{"formula": "hexagonal InCu4Mn", "sg": "P6_3mc", "xc": "r²SCAN", "ΔE_f [eV/atom]": -0.06}
{"formula": "orthorhombic BiPd2Ca6", "sg": "Immm", "xc": "r²SCAN", "ΔE_f [eV/atom]": -0.62}
{"formula": "Zr2NiP2", "sg": "P63/mmc", "xc": "r²SCAN", "ΔE_f [eV/atom]": -1.42}
{"formula": "Ti2AlC0.5N0.5", "sg": "P6_3/mmc", "case": "configurationally random alloy", "xc": "r²SCAN", "ΔE_f [eV/atom]": -1.05}
{"formula": "rhombohedral OsCu2Br6", "sg": "R-3", "xc": "r2SCAN+rVV10", "ΔE_f [eV/atom]": -0.27}
{"formula": "tetragonal CdCsAs", "sg": "P4/nmm", "xc": "r2SCAN+rVV10", "ΔE_f [eV/atom]": -0.57}
{"formula": "orthorhombic GaZnSr3", "sg": "Cmcm", "xc": "r2SCAN+rVV10", "ΔE_f [eV/atom]": -0.26}
{"formula": "cubic Ca4Al6O13 (tetracalcium trialuminate)", "sg": "I-43m", "xc": "r²SCAN", "ΔE_f [eV/atom]": -3.28}
{"formula": "monoclinic ZnHgS2", "sg": "Cm", "xc": "r²SCAN", "ΔE_f [eV/atom]": -0.58}
{"formula": "Ca0.25Sr0.75V3O7", "sg": "Pnma", "case": "configurationally random alloy", "xc": "r2SCAN+U", "ΔE_f [eV/atom]": -2.71}
{"formula": "Hf0.75Ti0.25Si", "sg": "Pnma", "case": "configurationally random alloy", "xc": "r²SCAN", "ΔE_f [eV/atom]": -0.83}
{"formula": "triclinic Rb4B9S9", "sg": "P-1", "xc": "r²SCAN", "ΔE_f [eV/atom]": -0.88}
{"formula": "monoclinic Ru2Te3Se", "sg": "Pm", "xc": "r2SCAN+rVV10", "ΔE_f [eV/atom]": -0.31}
{"formula": "In0.75Mn0.25Pd3", "sg": "I4/mmm", "case": "configurationally random alloy", "xc": "r²SCAN", "ΔE_f [eV/atom]": -0.46}
{"formula": "orthorhombic GaLiCs2P2", "sg": "Ibam", "xc": "r2SCAN+rVV10", "ΔE_f [eV/atom]": -0.68}
{"formula": "orthorhombic NpGd3O4Br4", "sg": "Amm2", "xc": "r2SCAN+rVV10", "ΔE_f [eV/atom]": -3.14}